HSE06 gives Au6MgPd(1 0 0) surface (I4/mmm) (4.0 Å slab) a vacuum work function of 4.88 eV.
HSE06 gives AlTiZr2(1 1 0) surface (Fm-3m) (7.2 Å slab) a vacuum work function of 4.01 eV.
PBEsol gives InLaY2(1 0 0) surface (I-4m2) (4.8 Å slab) a vacuum work function of 2.90 eV.
PBEsol predicts that a Se substitutional on Te (site 3 of 6) in a sheet of Sb3SnTe6 (1 out of 12) has a vacuum work function of 4.81 eV.
r2SCAN gives Mo4NiTa5(1 1 0) surface (P4/mmm) (6.8 Å slab) a vacuum work function of 4.77 eV.
LDA predicts that the (101) surface of Ti2Fe (I4/mmm) (8.4 Å film) has a vacuum work function of 3.47 eV.
rVV10 gives a nanosheet of Ge2SnTe3 (P3m1) (layer count 1) (remark: doubtful) a vacuum work function of 3.89 eV.
PBEsol predicts that As4B2In3P(1 0 0) surface (Imm2) (7.6 Å slab) has a vacuum work function of 4.53 eV.
BLYP predicts that the (100) surface of YPdBi2 (P4/nmm) (9.2 Å film) has a vacuum work function of 3.53 eV.
r2SCAN gives NiPdSn(0 1 0) surface (P21/m) (9.4 Å slab) a vacuum work function of 4.58 eV.
r2SCAN predicts that BiO2Zr2(1 0 1) surface (I4/mmm) (10.6 Å slab) has a vacuum work function of 2.60 eV.
PBEsol gives Cu2InRh(1 0 0) surface (I-4m2) (7.8 Å slab) a vacuum work function of 4.53 eV.